{"formula": "Hf2Sn", "sg": "Cmmm", "xc": "PET-OMat-S (machine-learned potential)", "frequency of the lowest Γ-point optical mode (negative values denote imaginary frequencies) [cm⁻¹]": 85.60}
{"formula": "NaCP", "sg": "Cc", "xc": "r²SCAN", "mean atomic volume [A^3/atom]": 22.8}
{"formula": "Zn2InAl2", "sg": "I4/mmm", "xc": "PET-MAD-S 1.6 (machine-learned potential)", "C44 [GPa]": 13.73, "VRH Poisson's ratio": 0.373, "v_L (polycrystal) [km/s]": 3.998, "polycrystalline shear wave velocity [km/s]": 1.797, "θ_D from elastic constants [K]": 228.7}
{"formula": "Zr2VSi2", "sg": "P4/mbm", "xc": "SevenNet-0 (machine-learned potential)", "C44 [GPa]": 72.01, "VRH Poisson's ratio": 0.349, "v_L (polycrystal) [km/s]": 6.222, "polycrystalline shear wave velocity [km/s]": 2.999, "θ_D from elastic constants [K]": 389.1}
{"formula": "vanadium dioxide", "sg": "P6_3/mmc", "xc": "PBEsol+DMFT", "calculated energy band gap [eV]": 0.00, "expt.": "VO2 (phase not stated): band gap = 0.6 eV (insulating phase)"}
{"formula": "ScInTe2", "sg": "P6_3/mmc", "xc": "SCAN", "remark": "doubtful: it includes the strain energy of another functional's geometry", "formation energy per atom [eV atom⁻¹]": -0.93}
{"formula": "Li2Be2PAs", "sg": "P4mm", "xc": "PET-OMAD-S (machine-learned potential)", "formation energy per atom [eV atom⁻¹]": -0.54}
{"formula": "Rb2YSbTe4", "sg": "P2/m", "xc": "GGA-PBEsol", "remark": "without LO-TO splitting", "maximum zone-center phonon frequency (no LO-TO splitting) [cm⁻¹]": 170}